{"compound": "monoclinic HfO2", "space_group": "P21/c", "system": "F on O's site next to In on Hf's site, charge -1, spin 1/2, on the O site with 3 Hf at a mean 2.08 Å, about C1 symmetry, nucleus: O with 3 Hf at 2.11 to 2.20 Å and 1 In at 2.29 Å, 2.29 Å from the atom with the most spin", "method": "PBEsol on HSE06 geometries", "remark": "this charge is never the stable one", "isotropic ¹⁷O hyperfine constant A_iso [MHz]": -36.4, "anisotropic ¹⁷O hyperfine coupling constant b (A∥ = a + 2b) [MHz]": -2.73, "¹⁷O NQCC [MHz]": 0.62, "net unpaired spin inside the atomic Voronoi polyhedron [electrons]": 0.034}
{"compound": "rutile TiO2", "space_group": "P42/mnm", "system": "Zn on Ti's site, charge -1, spin 1/2, about Cs symmetry, nucleus: O with 3 Ti at 1.93 to 1.98 Å, 2.68 Å from the atom with the most spin, mean of 2 alike", "method": "HSE06", "remark": "this charge is never the stable one", "isotropic ¹⁷O hyperfine constant A_iso [MHz]": -3.98, "anisotropic ¹⁷O hyperfine coupling constant b (A∥ = a + 2b) [MHz]": -4.07, "¹⁷O NQCC [MHz]": 1.79, "electric field gradient asymmetry parameter": 0.66, "net unpaired spin inside the atomic Voronoi polyhedron [electrons]": 0.021, "local s-channel spin population (PAW-sphere projection) [electrons]": 0.001}
{"compound": "organosilicate glass (SiCOH) in porous form (methyl:Si = 2:3, cell formula Si₂₇C₁₈O₄₅H₅₄)", "system": "reaction Si-O + CH3OH → Si-OCH3 + H-O of one molecule with one Si-O bond, for one representative 1.61 Å Si–O bond, attacked Si coordinated by 4 O, leaving O by 2 Si, Si–O–Si angle 143°", "method": "PBE0-D3(BJ) on r2SCAN+rVV10 geometries", "remark": "not checked against measurements; the glass is a bond-switching model", "relative energy ΔE of the reactant complex (free gas + empty glass = 0) [eV]": -0.49}
{"compound": "β-Si3N4", "space_group": "P63/m", "system": "C on Si's site next to C on Si's site, net spin 1 μB at charge -1 and 0 μB at charge -2, in a metastable form at charge -1", "method": "DD-r2SCAN", "remark": "one charge is never the lowest (negative U)", "configuration-coordinate difference ΔQ between the q = -1 and q = -2 equilibrium geometries [amu^½ Å]": 1.00, "largest single-atom relaxation between charge states -1 and -2 [Å]": 0.10}
{"compound": "IrF₆* + B* → IrF₅* + BF* step on the (100) surface of Ir", "method": "rev-vdW-DF2", "iridium-fluorine distance in the activated complex (bond being broken) [Å]": 1.95, "dTS(F-B), forming bond [Å]": 2.55, "ν_imag of the transition state (magnitude, slab frozen) [1/cm]": 28, "total net Bader charge of the adsorbed species in the TS geometry [e]": -1.01, "ZPE correction to Ea,fwd [eV]": 0.00}
{"compound": "RuSi", "space_group": "Pm-3m", "system": "in biaxial tension in (111), equal strains in the plane, free along its normal", "method": "r2SCAN", "stored elastic energy when biaxially strained by 0.8% [meV/atom]": 1.5, "stored elastic energy when biaxially strained by 2% [meV/atom]": 9.6, "stored elastic energy when biaxially strained by 4% [meV/atom]": 39.8}
{"compound": "amorphous InGaZnO4 with 6.9 OH per nm²", "system": "band of the bend of OH bonded to Ga and In (mixed with the bend of NH bonded to C and Si; the lower in wavenumber of 2 such; one mode per cell) at the reacting site before the step O-SiH2(NHtBu)* + H2O → O-SiH2(OH)* + tBuNH2 (earlier: SiH2(NHtBu)2 binds at O-H and loses NHtBu as tBuNH2), 1.2 nm² cell", "method": "rev-vdW-DF2", "remark": "such values missed their lab check in r2SCAN+rVV10; one small patch, and a learned potential made the glass", "harmonic vibrational wavenumber ν̃ [1/cm]": 669}
{"compound": "OH⁻-mediated Si–Ge bond scission in the SiGe model cluster SiH₂(GeH₃)-GeH₃ in water", "system": "6 additional explicit water molecules, 1 M etchant, associative mechanism", "method": "ωB97M-V/SMD//B3LYP-D4", "remark": "this method missed its lab check; ωB97M-V's barriers for Ge and SiGe are far above those from measured etch rates", "gas-phase ΔEel part of the activation Gibbs energy at 25 °C [kJ/mol]": -56.3, "continuum solvation contribution to the Gibbs energy of activation at 25 °C [kJ/mol]": 51.3, "ΔZPE term of the free-energy barrier ΔG‡ at 25 °C [kJ/mol]": 8.9, "thermal enthalpy term in the activation free energy at 25 °C [kJ/mol]": 2.3, "entropic contribution (−TΔS‡) to the Gibbs free energy of activation at 25 °C [kJ/mol]": 48.4}
{"compound": "MgO", "space_group": "Fm-3m", "system": "Ga on Mg's site next to interstitial H, charge -1, spin 1/2, about C3v symmetry, nucleus: Mg with 6 O at 2.01 to 2.12 Å, 4.29 Å from the atom with the most spin, mean of 3 alike", "method": "PBEsol on HSE06 geometries", "remark": "this charge is never the stable one; the isotropic part lacks core polarization", "A_iso(²⁵Mg) [MHz]": -9.34, "b(²⁵Mg) = (A∥ − a)/2 [MHz]": -0.36}
{"compound": "a-In-Zn-O (cation ratio In:Zn = 1:2)", "system": "Zn atom (bonded to 4 O; 3.61 Å from the defect) at interstitial H (charge -1; as H on metal; nearest metals Zn at 1.7 Å, Zn at 1.8 Å, In at 2.9 Å, Zn at 3.0 Å and Zn at 3.2 Å)", "method": "LAK on r2SCAN geometries", "remark": "such values missed their lab check; a learned potential made the glass; usually not the lowest form at this charge", "⁶⁷Zn C_Q [MHz]": -15.2}
{"compound": "ZrO₂:(Sr,Nb) in the polar Pca2₁ phase, on 3.12% and 6.25% of cation sites respectively", "system": "zero external stress, random alloy modelled by one Zr₂₉Nb₂SrO₆₄ SQS", "method": "r2SCAN", "tr(ε^S)/3 (static, relative)": 27.4, "static k value along the long a-axis at fixed strain": 23.0, "clamped static relative permittivity along b": 30.1, "static dielectric constant parallel to the polarization axis c at constant strain": 29.1}
{"compound": "all-amorphous SiO₂-on-InGaZnO₄ stack", "system": "interstitial O (charge 0; 1.7 Å into the amorphous InGaZnO4 from the interface; nearest its centre are O at 0.0 Å, O at 1.4 Å and Ga at 1.9 Å) in a stack", "method": "PBEsol on HSE06 geometries", "remark": "atoms' shifts narrowly missed their lab check; one small model of the interface", "defect-induced initial-state O 1s core-level shift for one atom 2.9 Å from the defect center [eV]": -0.22, "initial-state O 1s core-level shift (CLS) in binding energy due to the defect for a single atom at 3.0 Å from its centre (3rd highest in value of 3 inequivalent sites there) [eV]": -0.06, "defect-induced O 1s BE shift without final-state effects (one atom 3.0 Å from the defect center, 2nd highest signed value of the 3 site types there) [eV]": 0.01, "change in O 1s binding energy on introducing the defect (initial-state model, single-atom value, highest among 3 kinds of site 3.0 Å from the defect centre) [eV]": 0.11, "initial-state ΔBE(O 1s) due to the defect (avg. of 2 atoms, 3.2 Å from defect center) [eV]": -0.04, "defect-induced initial-state O 1s core-level shift for one atom 3.4 Å from the defect center [eV]": 0.10}
{"compound": "amorphous 2:1:1 indium-gallium-zinc oxide", "system": "O atom (bonded to 3 In and 1 Ga; 3.04 Å from the defect) at an O vacancy (charge +2; the missing O was bonded to 2 In and 1 Ga; nearest metals In at 2.0 Å, In at 2.3 Å, Ga at 2.5 Å, In at 3.1 Å and In at 3.4 Å)", "method": "r2SCAN", "remark": "not checked against measurements; a learned potential made the glass; includes a lasting rearrangement of the glass; without the cell's charged background, about 0.2 eV higher per unit of positive charge; with the core hole its sign may differ", "O 1s XPS binding energy shift (initial-state approximation) referenced to the mean of all O sites in the defect-free film [eV]": -0.15, "initial-state oxygen 1s core-electron binding energy minus that of the same atom without the defect [eV]": -0.28}
{"compound": "a-In-Ga-O (cation ratio In:Ga = 2:1)", "system": "O atom (bonded to 3 In at 2.03 to 2.11 Å) (the lower in coupling of 2 such), undefected host, quenched structure no. 7", "method": "r2SCAN with semicore states", "remark": "such values missed their lab check; a learned potential made the glass", "¹⁷O C_Q [MHz]": 4.26}
{"compound": "AlN (aluminum nitride)", "system": "vacancy-Ge pair (VN–GeAl), μ_tot(q = -1) = 1 μB, μ_tot(q = -2) = 0 μB, q = -1 in a metastable atomic configuration", "method": "r2SCAN", "remark": "one charge is never the lowest (negative U); such energies were too low in their lab check", "vertical PL energy, conduction band electron captured by the defect at q = -1 [eV]": 0.30, "vertical absorption energy for exciting an electron from the defect at charge -2 to the conduction band [eV]": 2.19, "classical (Franck-Condon) emission energy for radiative hole capture at charge -2 [eV]": 2.71, "vertical hole photoionization energy of the defect in charge state -1 [eV]": 4.61}
{"compound": "second transition state in the aqueous cleavage of the Si-H bond of Si(OSiH3)3-H (a cluster model of silicon's native oxide) by water (helped by ethylenediamine)", "system": "3 further explicit waters, etchant at 1 mol/L, associative path; at this point: Si-H breaks and 2 H transfers", "method": "ωB97M-V/SMD//B3LYP-D4", "intrinsic atomic orbital (IAO) charge of the departing hydrogen [e]": -0.33}
{"compound": "I/Si(100), coverage 8.5 I nm⁻², adsorbed on the clean p(2×2) buckled-dimer reconstruction", "system": "1.18 nm^2 surface supercell", "method": "r2SCAN+rVV10", "remark": "a rebuilt layer, which a real surface needn't reach; from a provisional projection", "average ICOHP of the intact Si–Si back bonds before surface modification, for a lifted surface Si that binds 3 added I [eV]": -5.84, "avg. ICOHP, intact back bonds to Si (modified surface, lifted surface Si bonded to 3 added I) [eV]": -5.15}
{"compound": "tellurantimony (antimony telluride)", "system": "K substitutional on Sb (KSb)", "method": "r2SCAN+rVV10 with HSE06 band edges + a hydrogenic model with r2SCAN's band mass", "remark": "an unsure finite-size correction; spin-orbit coupling matters here, and is left out; this method missed its lab check", "acceptor level (0/−) above Ev [eV]": 0.00, "acceptor level (0/−) below Ec [eV]": 0.43, "double acceptor level (−/2−) above Ev [eV]": 0.00, "double acceptor level (−/2−) below Ec [eV]": 0.43}
{"compound": "c-BN", "system": "copper at the boron position, charge +1, spin 3/2, about Td symmetry", "method": "HSE06", "integrated spin density summed over all B sites [electrons]": 0.00, "integrated spin density summed over all Cu sites [electrons]": 0.84, "integrated spin density summed over all N sites [electrons]": 2.16}
{"compound": "MoO₃ adlayer on the Mo(111) surface", "system": "cell cross-section 1.2 nm^2", "method": "rev-vdW-DF2", "work function Φ at 3.3 nm⁻² [eV]": 5.59, "average Bader charge per adsorbate at a coverage of 3.3 nm⁻² [e]": -1.60, "work function Φ at 4.2 nm⁻² [eV]": 5.50, "average Bader charge per adsorbate at a coverage of 4.2 nm⁻² [e]": -1.45}
{"compound": "an O vacancy with 2 La in place of 2 Hf beside it near the interface of amorphous HfO2 on monolayer MoS2", "system": "1.1 Å into the amorphous HfO2 from interface 1", "method": "HSE06+D3(BJ)", "remark": "one site in one model; the defect moves or rebonds away from this site; this method missed its lab check", "one third of the trace of the 17O hyperfine tensor A, atom with the most spin, charge state +1 [MHz]": -110.3}
{"compound": "gas-phase abstraction SiH(N(CH3)2)3 + F → SiH(N(CH2)(CH3))(N(CH3)2)2 + HF", "method": "ωB97M-V//ωB97X-D3(BJ)", "ΔrH(298 K) [kJ/mol]": -182.1, "ΔGr at 1 bar and 100 °C [kJ/mol]": -192.6, "ΔGr at 1 bar and 200 °C [kJ/mol]": -195.8, "ΔGr at 1 bar and 300 °C [kJ/mol]": -199.1, "ΔGr at 1 bar and 400 °C [kJ/mol]": -202.4}
{"compound": "orthorhombic Cu₃Al", "space_group": "Pmmn", "system": "vacancy-C pair (V_Cu–Cᵢ), Cu vacancy at the 4e site, setting with a < b", "method": "r2SCAN", "remark": "not checked against measurements; a lower pair with a displaced host atom isn't counted", "E_f − E_f,min for C sites, Cu-rich limit bounded by zero native defect formation energy [eV]": 0.95, "E_f − E_f,min for C sites, Al-rich limit bounded by zero native defect formation energy [eV]": 0.77, "relative formation energy of C (most stable site = 0) at chemical potentials midway between the two limits [eV]": 0.86}
{"compound": "zinc replacing one titanium atom 4.2 Å below the silicon-terminated (021) face of C49-TiSi₂", "system": "axes labelled so that a < c < b", "method": "rev-vdW-DF2", "remark": "this method missed its lab check on pure metals; the real surface would probably be partly covered by its own adatoms", "Zn_Ti defect formation energy with chemical potentials from solid Zn and solid Ti [eV]": 4.01}
{"compound": "amorphous HfOF₂ model", "system": "reaction Hf(C2H5)2* + 2 F* → Hf vacancy + HfF2(C2H5)2(g) at a top Hf atom (originally bonded to 6 F), 1.39 nm^2 surface supercell", "method": "RPBE//r2SCAN+rVV10", "remark": "not checked against measurements; one site of one small amorphous model", "desorption energy of the etching product [eV]": -0.16}
{"compound": "an O vacancy with added 2 H near the interface of orthorhombic Hf0.5Zr0.5O2(100) on amorphous Al2O3", "system": "0.0 Å into the amorphous Al2O3 from interface 1", "method": "HSE06", "remark": "one site in one model; this method missed its lab check", "one third of the trace of the 91Zr hyperfine tensor A, atom with the most spin, charge state +1 [MHz]": 0.5}
{"compound": "Hf on Mo's site beside an adatom of H in free-standing monolayer 2H-MoTe2", "method": "rev-vdW-DF2", "remark": "the same atoms are lower as another defect; a lower bound, as the guest's own compounds aren't counted; not checked against measurements", "E^f[X⁰] in the Mo-rich limit, with μ(Hf) from hcp Hf and μ(H) from H₂(g) [eV]": -0.11, "E^f[X⁰] in the Te-rich limit, with μ(Hf) from hcp Hf and μ(H) from H₂(g) [eV]": -0.64}
{"compound": "tetragonal Pt₂Si (diplatinum silicide)", "space_group": "I4/mmm", "system": "suspended (112)-oriented film, 1.83 nm in thickness,, 9-monolayer film, J ∥ [111̄], 300 K", "method": "PBEsol + non-self-consistent spin-orbit coupling on rescaled r2SCAN geometries", "remark": "not checked against measurements", "width-normalized ballistic conductance [G₀/nm]": 11.7, "Sharvin conductance per unit area [×10¹⁵ S/m²]": 0.495, "ballistic conductance per unit area relative to bulk": 0.654, "σ/σ_bulk in the constant relaxation time approximation with τ = τ_bulk": 0.426}
{"compound": "Sn-O bond cleavage of the Sn(OH)₃-OSn(OH)₂CH₃ cluster for a tin-oxo resist, by HF₂⁻ anion in aqueous solution", "system": "3 extra explicit H2O, [etchant] = 1 M, incoming ligand coordinates to the metal first", "method": "ωB97M-V/SMD//B3LYP-D4", "remark": "this method missed its lab check; the metal has fewer neighbors than in many solids, so may react far more easily than its film; the metal may hold too few waters; ωB97M-V's barriers on metals are below measured ones; forms with a further bridge, which can be much lower, were left out", "gas-phase ΔEel part of the activation Gibbs energy at 25 °C [kJ/mol]": 69.9, "continuum solvation contribution to the Gibbs energy of activation at 25 °C [kJ/mol]": -33.1, "ΔZPE term of the free-energy barrier ΔG‡ at 25 °C [kJ/mol]": 2.9, "thermal enthalpy term in the activation free energy at 25 °C [kJ/mol]": -2.9, "entropic contribution (−TΔS‡) to the Gibbs free energy of activation at 25 °C [kJ/mol]": 6.0}
{"compound": "Rh(Me-amd)(CO)₂* -> Rh(CH₃NC(CH₃)NCH₂)(CO)₂* + H* on Rh(111) with 5.1×10¹⁴ C₂H₅ cm⁻² preadsorbed", "system": "1.57 nm² cell, Me-amd: N,N'-dimethylacetamidinate", "method": "rev-vdW-DF2", "carbon-hydrogen distance in the activated complex (bond being broken) [Å]": 1.54, "ν_imag of the transition state (magnitude, slab frozen) [1/cm]": 926, "total net Bader charge of the adsorbed species in the TS geometry [e]": -0.51, "ZPE correction to Ea,fwd [eV]": -0.18}
{"compound": "α-cristobalite SiO₂(101) surface with 4.9 single silanols/nm²", "system": "etch step (*CH2)SiF2(CH3) + HF(g) + NH3(g) → *CH3 + NH3(g) + SiF3(CH3)(g) (HF breaking the last Si-C back bond, with NH3 as the proton's relay), supercell cross-section 1.63 nm²", "method": "rev-vdW-DF2//r2SCAN+rVV10", "remark": "r2SCAN+rVV10 missed its lab check on barriers; a higher saddle may lie on the way; a proton is already shared or passed in the adsorbed state; the saddle covers only a later part of the step", "activation energy Ea with respect to the adsorbed reactant state [eV]": 1.71}
{"compound": "reaction Ru(Me-amd)2(CO)2* → Ru(CH3NC(CH3)NCH2)(Me-amd)(CO)2* + H* on Ru(0001) precovered with 5.7 CO per nm²", "system": "1.59 nm² cell, Me-amd: N,N'-dimethylacetamidinate", "method": "harmonic transition-state theory on r2SCAN+rVV10//rev-vdW-DF2", "remark": "the same calculation in rev-vdW-DF2 missed its lab check on clean surfaces' barriers; may be too fast, as any rise to the separated fragments isn't counted", "200 °C forward rate constant, log10(k/s⁻¹)": 7.4, "300 °C forward rate constant, log10(k/s⁻¹)": 8.4, "400 °C forward rate constant, log10(k/s⁻¹)": 9.1, "common logarithm of the reaction probability per surface collision from the gas phase at 300 °C, layer blocking not included": 0.0}